Calculated properties

TiPtS4 [P2/m] | PBE+D3(BJ) | cell volume per atom 18.2 Å^3/atom
NaBiHf$_{2}$O$_{6}$ [P4/mmm], 20 GPa | GGA-PBEsol | cell volume per atom 12.4 Å^3/atom
VPdTe$_{2}$S$_{2}$ [P2/m] | PET-OMat-S (machine-learned potential) | enthalpy of formation -0.36 eV/atom
SnHfSi$_{2}$O$_{8}$ [Imm2], under biaxial strain of +1.6% in the (001) plane, other dimensions fixed | GGA-PBEsol | m$_{e}$* 0.32 mₑ
Co$_{2}$PtNi [Cmmm] | PET-OMat-S (machine-learned potential) | cell volume per atom 12.3 Å^3/atom
alpha-SnSe [Pnma], shear strain of +2.4% between the [001] and [100] directions | HSE06@PBE (remark: doubtful: the step to a band edge, which was taken from another method's bands, may not hold here) | computed lowest direct bandgap 1.368 eV [measured: unstrained SnSe (orthorhombic, Pnma): smallest direct gap 1.2 eV (300 K)]
CaMgF4 [Cmcm] | PBE0@PBE | computed lowest direct bandgap 8.777 eV
SbTe$_{3}$ [R3m] | PET-MAD-S 1.6 (machine-learned potential) | cell volume per atom 31.5 Å^3/atom
Na$_{4}$AgAlSn$_{2}$ [C2/m], [001] axis strained uniaxially by +2% | GGA-PBEsol | cell volume per atom 26.2 Å^3/atom
ordered In$_{0.75}$Ga$_{0.25}$Se$_{0.5}$S$_{0.5}$ [P3m1] | DFT-LDA | computed lowest direct bandgap 0.370 eV
Al$_{4}$B$_{3}$P$_{7}$ [Cm], +0.5% equibiaxial strain in (001) | GGA-PBE | total energy per atom referenced to zero strain 0.551 meV per atom | average in-plane stress (tensile positive) 1.110 GPa
LuNi$_{3}$Ga$_{2}$ [P-62m] | GGA-PBE | unit-cell edge length a 8.695 Å | c-axis lattice parameter 4.054 Å
AlB$_{5}$P$_{6}$ [Amm2] | GGA-PBE (remark: doubtful: it includes the strain energy of another functional's geometry) | enthalpy of formation 0.13 eV/atom
orthorhombic perovskite BaTiO$_{3}$, [010] axis strained uniaxially by +2% | GGA-PBE | computed bandgap energy 2.48 eV [measured: unstrained BaTiO3 (P4mm): band gap 3.23 eV]
ordered GeS$_{0.5}$Te$_{0.5}$ [Pm], +1.6% equibiaxial strain in (001) | GGA-PBE | computed lowest direct bandgap 0.392 eV
NaNiSe$_{2}$ [C2/c] | GGA-PBE | computed bandgap energy 0.00 eV
Mn$_{5}$NiP$_{4}$ [Cmc2$_{1}$] | GGA-PBE | unit-cell edge length a 3.318 Å | b-axis length 12.47 Å | c-axis lattice parameter 11.40 Å
LiHg$_{2}$Si$_{2}$ [P4/mbm] | r²SCAN | density ρ 7.874 g/cm3 | mean NN distance 2.572 Å | unit-cell edge length a 7.014 Å | c-axis lattice parameter 3.980 Å | average of the 13 shortest interatomic distances from the Hg site 3.166 Å
SrZrO3 [Pnma], +1.5% uniaxial strain along [010] | rev-vdW-DF2 | computed bandgap energy 3.65 eV
LiLaTi$_{2}$O$_{6}$ [I-42m] | r²SCAN | computed lowest direct bandgap 2.497 eV
ordered GaP$_{0.5}$As$_{0.5}$ [F-43m] | r²SCAN (remark: doubtful: it includes the strain energy of another functional's geometry) | enthalpy of formation -0.47 eV/atom
CaZnFe4O8 [R3m] | GGA-PBEsol (remark: doubtful: it includes the strain energy of another functional's geometry) | enthalpy of formation -1.48 eV/atom
MnSi [P2$_{1}$3], using the MnGe cell parameters | GGA-PBE | mean NN distance 2.401 Å | average of the 13 shortest interatomic distances from the Si site 2.735 Å
Ga5P3As2 [Imm2] | PET-OMAD-S+D3(BJ) (machine-learned potential) | K$_{0}$ 78 GPa
GeZnSSe [P-6m2] | DFT-LDA | cell volume per atom 24.6 Å^3/atom
Ni$_{7}$Ge$_{2}$Si$_{2}$ [P3m1], 6 GPa | GGA-PBEsol | ΔV/V -2.880 %
In$_{3}$AlGa$_{2}$N$_{6}$ [P31m] | PBE0@PBE | computed lowest direct bandgap 2.268 eV
LuF$_{3}$ [P-3m1], shear strain of +1.5% between the [1-100] and [11-20] directions | GGA-PBEsol | computed bandgap energy 6.50 eV
LaMn$_{4}$Al$_{8}$ [I4/mmm], -2.25% equibiaxial strain in (001) | GGA-PBEsol | cell volume per atom 14.9 Å^3/atom
ordered Cd$_{0.25}$Mg$_{0.75}$O [Cm], shear strain of +1.8% between the [010] and [001] directions | PBE0@PBE | computed bandgap energy 3.95 eV
La2NiSnO6 [P21/c] | GGA-PBE | unit-cell edge length a 5.655 Å | b-axis length 5.821 Å | c-axis lattice parameter 9.808 Å | density ρ 6.896 g/cm3 | mean NN distance 2.156 Å | angle between the a and c axes of the conventional cell 124.7 deg
K$_{2}$MgHfO$_{4}$ [C2/m], [001] axis strained uniaxially by -2% | PET-OMat-S (machine-learned potential) | cell volume per atom 13.8 Å^3/atom